Computed values

According to r2SCAN+rVV10, ZrSeTe [P3m1] (-2.4% biaxial strain in the (0001) plane) has a calculated band gap of 0.00 eV. At the HSE level, KBe$_{2}$F$_{5}$ [C2] ([001] axis strained uniaxially by +1%) shows a calculated band gap of 9.46 eV. At the r2SCAN+rVV10 level, GeSb2S4 [I-4m2] shows a calculated band gap of 0.00 eV. According to mBEEF, Cd$_{6}$Rh$_{2}$Pt [P-3m1] has a calculated band gap of 0.00 eV. According to PBEsol+DMFT, TiCoCu [I4mm] (under biaxial strain of +2.4% in the (001) plane, other dimensions fixed) has a calculated band gap of 0.00 eV. According to r2SCAN+rVV10, ordered SnMgTe$_{0.75}$Se$_{1.25}$ [Cmm2] has a calculated band gap of 0.84 eV. According to BEEF-vdW, In$_{2}$Ga$_{4}$PSb$_{5}$ [P3m1] has a calculated band gap of 0.00 eV. At the HSE06+D3(BJ) level, C$_{26}$H$_{10}$F$_{4}$S$_{4}$ [P2$_{1}$/c] (P = 0.5 GPa) shows a calculated band gap of 2.66 eV. According to r2SCAN+rVV10, SnInO$_{4}$ [I-4m2] has a calculated band gap of 0.00 eV. At the HSEsol level, Pd$_{3}$Ni$_{3}$GeSi$_{5}$ [P4mm] shows a calculated band gap of 0.00 eV. At the HISS level, Mn2SnGe [I4mm] shows a calculated band gap of 0.00 eV. At the GGA-PBEsol level, MgCd$_{2}$Te$_{3}$ [C2] ([100], [010] shear strain component = +3%) shows a calculated band gap of 0.61 eV. At the HSE level, C40 tungsten disilicide ([0001] axis strained uniaxially by +1%) shows a calculated band gap of 0.52 eV. In experiments on WSi2 (hexagonal, P6222), the band gap is 0.4 eV (film, resistivity vs temperature). According to rev-vdW-DF2, ZnSnSSe [P6$_{3}$mc] has a calculated band gap of 0.74 eV. At the HSE12s level, Cu2In4AsPSe4 [C222] shows a calculated band gap of 0.83 eV. At the HSE level, BaAg$_{2}$AlSe$_{4}$ [I-42m] shows a calculated band gap of 0.00 eV. At the HSE06+D3(BJ) level, ZrTi$_{2}$SnS$_{8}$ [P2] shows a calculated band gap of 0.84 eV. At the HSE level, CoIn$_{2}$ [Fddd] (uniaxially strained by +1.5% along [001], zero transverse strain) shows a calculated band gap of 0.00 eV. According to r²SCAN, Pd2AgCu2In [P-6m2] (at 8 GPa) has a calculated band gap of 0.00 eV. At the HSE level, ScAgHfS$_{4}$ [Imma] (uniaxially strained by -3% along [010], zero transverse strain) shows a calculated band gap of 1.61 eV. According to B3LYP, barium aluminum tantalate (Ba$_{2}$AlTaO$_{6}$) [Fm-3m] has a calculated band gap of 5.55 eV. According to HSE, Ba$_{2}$SnBi$_{2}$ [Cmc2$_{1}$] has a calculated band gap of 0.29 eV. At the HSE level, HfRu$_{4}$Ge$_{3}$ [Pmmm] shows a calculated band gap of 0.00 eV. According to WC, CuGe$_{2}$P$_{3}$ [Cc] (P = 1 GPa) has a calculated band gap of 0.00 eV. Measurements on CuGe2P3 (phase not stated) at ambient pressure find a band gap of 0.9 eV (298 K). According to mTASK, Be$_{2}$BO$_{3}$H [R-3c] (+1.5% (0001) biaxial strain) has a calculated band gap of 9.62 eV. According to HSE12, WCu$_{8}$ [I4/mmm] has a calculated band gap of 0.00 eV. At the r2SCAN+rVV10 level, Ta$_{2}$IrO$_{6}$ [P-3m1] (in the Ru$_{2}$IrO$_{6}$ lattice) shows a calculated band gap of 0.00 eV. At the HSE03 level, V5RuGe2 [P-4m2] (-0.8% uniaxial strain along [100]) shows a calculated band gap of 0.00 eV. According to HSE, Gd2Cu2AlGa5 [Amm2] has a calculated band gap of 0.00 eV. According to r2SCAN+rVV10, Mo$_{3}$Rh$_{2}$Cu$_{3}$ [R32] has a calculated band gap of 0.00 eV. According to HSE, Ag6Sn [R-3m] has a calculated band gap of 0.00 eV. According to HSE12s, MnFePtCo [Imm2] (-1.2% uniaxial strain along [100]) (remark: doubtful: it relaxed to a cell whose proportions differ from the given one's by over 8%) has a calculated band gap of 0.00 eV.